Lu2FeCoC2 (space group Pmmm)
functional: r²SCAN
D$_{calc}$: 9.31 g/cc
E$_{coh}$: 5.90 eV/atom
N(E$_F$): 0.388 per eV per atom

Cu2Ru2O5 (space group C2)
functional: r²SCAN
magnetic moment: 0.01 μB/atom

BaSe$_2$S (space group P$\bar{4}$2$_1$m)
functional: r²SCAN+rVV10
D$_{calc}$: 4.96 g/cc
signed distance to the hull of all other phases (positive above): 52 meV per atom
E$_{coh}$: 3.91 eV/atom

TiTcO$_4$ (space group P1)
functional: r²SCAN+U
maximum local magnetic moment: 1.63 Bohr magnetons
saturation magnetic polarisation J$_s$: 0.00 T
energetic preference for ferromagnetism over the lowest-lying alternative ordering: -102 meV per magnetic atom

NiNbF$_8$ (space group P$\bar{1}$)
functional: r²SCAN+U+rVV10
theoretical lowest direct bandgap: 1.29 eV

Zn$_2$Ru$_2$O$_5$ (space group Pmn2$_1$)
functional: r²SCAN
D$_{calc}$: 6.77 g/cc
signed distance to the hull of all other phases (positive above): 72 meV per atom
E$_{coh}$: 4.56 eV/atom
N(E$_F$): 0.23 per eV per atom

Zn$_2$Ga$_2$O$_5$ (space group Pmc2$_1$)
functional: r²SCAN
D$_{calc}$: 5.98 g/cc
signed distance to the hull of all other phases (positive above): 50 meV per atom
E$_{coh}$: 4.41 eV/atom

Ga (space group Cmcm), no spin
functional: r²SCAN
D$_{calc}$: 6.39 g/cc
E$_{coh}$: 2.76 eV/atom
N(E$_F$): 0.307 per eV per atom
measured: Ga (Cmce): cohesive energy 2.87 eV per atom (heat of atomization); Ga (orthorhombic, Cmce): density 5.904 g/cm³ (302.8 K, solid)

Sb$_4$Se$_5$S (space group P$\bar{3}$m1)
functional: r²SCAN+rVV10
magnetic moment: 0.00 μB/atom

RuWO$_4$ (space group P$\bar{4}$2$_1$m), (102)-oriented surface
functional: r²SCAN
specific surface energy: 1.61 J/m²

RhO$_2$ (space group P$\bar{3}$m1)
functional: r²SCAN
D$_{calc}$: 6.40 g/cc
E$_{coh}$: 4.45 eV/atom
N(E$_F$): 0.592 per eV per atom
measured: RhO2 (P42/mnm): density 7.2 g/cm³

Sc$_2$S$_3$ (space group C2/m)
functional: diffusion Monte Carlo on cohesion (with LDA's fixed nodes, against r²SCAN+rVV10)
diffusion Monte Carlo correction to the cohesive energy: -0.30 eV/atom